Experiment gives SiO2 (quartz, P3121) a mean surface energy of 0.78 J/m² (powder). According to DFT-PBE, a (0001) slab of low quartz (silica) (7.3 Å thick film) (remark: doubtful: it includes the strain energy of another functional's geometry) has a surface energy of 2.19 J/m2.
At the EAM (force field) level, a (11$\bar{2}$0) slab of AuCu in P$\bar{6}$m2, hexagonal (7.1 Å thick film) shows a surface energy of 1.64 J/m2.
According to PW91, a (110) slab of CuAl$_4$ in Immm, orthorhombic (9.0 Å thick film) (remark: doubtful: it includes the strain energy of another functional's geometry) has a surface energy of 0.73 J/m2.
As measured, Si3N4 (phase not stated) has a mean surface energy of 1.8 J/m² (clean powder). At the revPBE+D3(BJ) level, a (0001) slab of β-silicon nitride (7.3 Å thick film) (remark: doubtful: it includes the strain energy of another functional's geometry) shows a surface energy of 3.23 J/m2.